First-principles data

We ran r2SCAN shifted to the HSE06 gap on Tl$_{2}$UPuO$_{6}$ in Fm$\bar{3}$m and found that its direct absorption onset at α = 10 μm⁻¹ is 3.65 eV, its absorption coefficient at 589 nm from direct transitions is 0.00 per μm and its ideal solar cell efficiency η (thickness L = 0.5 μm, direct absorption) is 5.7 %.

We ran r2SCAN+rVV10 on NaTlPbCl6 in P-31c and found that its average Bader charge of Na is 0.89 e, its average Bader charge of Tl is 1.41 e, its average Bader charge of Pb is 1.34 e and its average Bader charge of Cl is -0.61 e.

We ran r2SCAN on Sr$_{2}$AgAu$_{3}$Ga$_{4}$ in P$\bar{4}$m2 and found that its σ$_{abs}$/V for a small spherical nanoparticle in water at λ = 400–700 nm is 24 μm²/μm³ and its σ$_{abs}$/V for a small spherical nanoparticle in water at λ = 700–1350 nm is 4.8 μm²/μm³.

When Ni$_{2}$HfGe in Cmcm is calculated with r2SCAN, the ε$_{2}$^inter(3 eV) is 14 and the ε$_{2}$^inter(5 eV) is 8.5.